Compound; Space group; Case; Theory; Remark; Result
MoPt2-type VPt₂; -; -; r²SCAN; -; "rms displacement u_rms of V along [100] at T = 298 K 0.068 Å; b-axis RMS displacement of V at 298 K 0.059 Å; r.m.s. amplitude of thermal vibration of V along the c-axis at T = 298 K 0.068 Å; rms displacement u_rms of Pt along [100] at T = 298 K 0.057 Å; b-axis RMS displacement of Pt at 298 K 0.061 Å; r.m.s. amplitude of thermal vibration of Pt along the c-axis at T = 298 K 0.058 Å"
TiPdGe; Pnma; electrons; r2SCAN + spin-orbit coupling; The undoped crystal's own electrons and holes change the coefficient by 10 μV/K or more up to 10²⁰ per cm³ at 300 K, up to 10²¹ at 600 K and up to 10²¹ at 900 K, and the second set's often at heavier doping and lower temperature too. Those values, of which some even have their sign reversed, hang on the overlap, and on giving electrons and holes the same relaxation time. HSE06 gives these bands no gap; "absolute Seebeck coefficient S(T = 900 K) at doping level N = 1e+18 cm⁻³ 15 uV/K; absolute Seebeck coefficient S(T = 900 K) at doping level N = 1e+19 cm⁻³ 15 uV/K; absolute Seebeck coefficient S(T = 900 K) at doping level N = 1e+20 cm⁻³ 8 uV/K; absolute Seebeck coefficient S(T = 900 K) at doping level N = 1e+21 cm⁻³ -44 uV/K"
tetragonal Mg₅PdAg₄; P4/mmm; -; r²SCAN; -; bulk resistivity at room temperature 4.6 μΩ cm
cubic Cs₂PdF₆; Fm3̄m; electrons in the conduction band; HSE06 + spin-orbit coupling; -; "absolute Seebeck coefficient S(T = 600 K) at doping level N = 1e+18 cm⁻³ -789 uV/K; absolute Seebeck coefficient S(T = 600 K) at doping level N = 1e+19 cm⁻³ -590 uV/K; absolute Seebeck coefficient S(T = 600 K) at doping level N = 1e+20 cm⁻³ -392 uV/K; absolute Seebeck coefficient S(T = 600 K) at doping level N = 1e+21 cm⁻³ -194 uV/K"